First-principles data

formula, case, theory, remark, "E_B(Ga 2p3/2) (adsorbate-free surface E_vac = 0, calibrated to one experimental line) [eV]"
adsorbate-free β-Ga2O3(010), "surface Ga atom (bonded to 3 O, and to Cl of the adsorbate; 0.1 Å below the adsorbate-free surface's top heavy atom; one of 4 alike) beside reacted SiCl4 (split into Cl2Si (on O) and 2 × Cl (on Ga)), θ = 0.73 nm⁻²", PBEsol ΔSCF on r2SCAN+rVV10 geometries, "its lab check passed, but had no case like this; the surface is metastable, as it has a lower form; its calibration, in a metal, may not carry over; other products may be lower", 1123.32